Calculated properties

Cd2P3I (space group C2/c), Te substituting for I, 1 in 6
functional: GGA-PBEsol
substitution energy: 1.4 eV

HfGa2CdO6 (space group P-3m1, trigonal), (11-20) surface plane, 5.1 Å thin film
functional: GGA-PBEsol
surface energy: 1.0 J/m²

RhY6Te2 (space group P31m, trigonal), neutral native Te interstitial, 27-atom simulation cell
functional: r2SCAN+SOC
density of states within about 0.4 eV of the Fermi level: 0.741 states/eV per atom

Ag7AuCu (space group P312, trigonal)
functional: r2SCAN+D4
remark: doubtful: it includes the strain energy of another functional's geometry
energy of mixing from Au2Ag7 and Cu2Ag7 in the P-31m structure: -7.299 meV/atom

Pb3S2Se (space group C2/c, monoclinic)
functional: r²SCAN
formation energy: -0.7 eV per atom

AlRh2Mg2 (space group P4/mbm, tetragonal), (100) surface plane, 9.4 Å thin film
functional: rMS-RPBEl
calculated band gap: 0.0 eV

Ni3Co4Fe (space group R3m, rhombohedral)
functional: GGA-PBEsol
magnetic moment: 1.3 μB per atom

HfCuZn (space group P-6m2), (11-20) surface, 12.8 Å film
functional: MACE-MPA-0 (machine-learned potential)
surface energy: 1.5 J/m²

Ti3Fe8Al (space group R3m), neutral Fe vacancy (site 2 of 4), 36-atom cell, from the pure elements
functional: GGA-PBEsol
remark: doubtful
formation energy: 2.2 eV

GaCoGe (space group P4/nmm, tetragonal), (100) surface plane, 9.8 Å thin film
functional: DFT-LDA
work function: 4.9 eV

Cu2Ir3 (space group R-3m, rhombohedral), (10-11) surface plane, 4.6 Å thin film
functional: r2SCAN+SOC
remark: doubtful: the cells may differ in a second way, such as a distortion that only some of them made, so their differences needn't come from the stated change
work function: 5.1 eV

GaCu7Si2 (space group I4/mmm, tetragonal), (100) surface plane, 7.9 Å thin film
functional: GGA-PBEsol
remark: doubtful: the cells may differ in a second way, such as a distortion that only some of them made, so their differences needn't come from the stated change
surface energy: 1.2 J/m²

Sb7PS12 (space group Pm)
functional: r2SCAN+D3(BJ)
hole mass (harmonic mean over directions): 1.093 m_e

VNbO5 (space group Pnma, orthorhombic), Sc on the Nb site, on 1 of 4 sublattice sites
functional: DD-PBE0
remark: doubtful: the run may have ended in a false, metastable or unconverged electronic or spin state
calculated widest gap near the Fermi level: 1.078 eV
calculated gap between filled and empty levels: 0.000 eV

HfPtGe (space group Pnma), (001) surface, 11.5 Å film
functional: GGA-PBEsol
calculated band gap: 0.0 eV

Zn2Au2Sr (space group I4/mmm, tetragonal), (100) surface plane, 8.4 Å thin film
functional: OFR2
remark: doubtful: it includes the strain energy of another functional's geometry
surface energy: 0.9 J/m²

Zn2TiMg (space group Fm-3m, cubic), (110) surface plane, 6.7 Å thin film
functional: HSE12
density of states within about 0.2 eV of the Fermi level: 0.292 states/eV per atom

BaSrMgAs2 (space group Cmc21)
functional: PET-MAD-S 1.6 (machine-learned potential)
shear modulus (Hill average): 25.17 GPa
Young's modulus (Hill average): 61.98 GPa
Poisson's ratio (Hill average): 0.231
longitudinal speed of sound in a polycrystal: 4.076 km/s
transverse speed of sound in a polycrystal: 2.410 km/s
elastic Debye temperature: 254.2 K

AlIn5As6 (space group P31m, trigonal), (10-10) surface plane, 19.1 Å thin film
functional: N12-SX
calculated band gap: 1.3 eV

ZnTi3C2 (space group P63/mmc, hexagonal), Zr on the Ti site (3-fold site), on 1 of 24 sublattice sites
functional: HSE
substitution energy: 0.4 eV

NbFeP (space group Pnma), (010) surface, 7.1 Å film
functional: DFT-LDA
work function: 4.7 eV

CuCaAs (space group P-62m, hexagonal), (10-10) surface plane, 17.5 Å thin film
functional: DFT-LDA
remark: doubtful
work function: 2.5 eV

CoTa4P (space group I422, tetragonal), neutral P-site vacancy, pure-element reservoirs, 24-atom supercell
functional: HSE
remark: doubtful: it includes the strain energy of another functional's geometry
formation energy: 6.3 eV

ordered CoGe0.375Si0.625 (space group R3, rhombohedral)
functional: HSE
calculated gap between filled and empty levels: 0.055 eV
calculated widest gap near the Fermi level: 0.304 eV

NiPt2Cs2Se4 (space group Fmmm, orthorhombic), (110) surface plane, 8.5 Å thin film
functional: r²SCAN
work function: 4.1 eV

TiBi2 (space group Fddd), (100) surface, 5.7 Å film
functional: GGA-PBEsol
density of states within about 0.2 eV of the Fermi level: 0.741 states/eV per atom

Mo2ZrSiC4 (space group P3m1, trigonal), (11-20) surface plane, 8.5 Å thin film
functional: r²SCAN
mean distance to the nearest neighbour: 1.947 Å
distance between the film's outermost nuclei: 7.073 Å
shortest distance between two atoms: 1.784 Å

Cu4Hf3Si4 (space group C2/m, monoclinic), Ga on the Si site (3-fold site), on 1 of 12 sublattice sites
functional: GGA-PBEsol
density of states within about 0.4 eV of the Fermi level: 0.380 states/eV per atom

Ni2Ta3 (space group I4/mmm, tetragonal), neutral Ta-site vacancy (14-fold site), 25-atom simulation cell
functional: GGA-PBEsol
density of states within about 0.4 eV of the Fermi level: 0.819 states/eV per atom

Ni5Co6 (space group C2/m)
functional: HSE
density of states within about 0.4 eV of the Fermi level: 0.344 states/eV per atom
spin polarisation near the Fermi level: -40.61 %
largest spin moment on one atom: 2.134 μB

SnPb5S5Se (space group P3m1, trigonal), Ge on the Sn site, on 1 of 4 sublattice sites
functional: DD-PBE0
calculated widest gap near the Fermi level: 0.587 eV
calculated gap between filled and empty levels: 0.587 eV

Ni3PdSc4 (space group R-3m, rhombohedral), (10-10) surface plane, 6.5 Å thin film
functional: r²SCAN
work function: 3.3 eV